DFT results

YSc2Ge (P21/m)
functional: r2SCAN
remark: the magnetic order is undecided
net moment: 0.34 μB/atom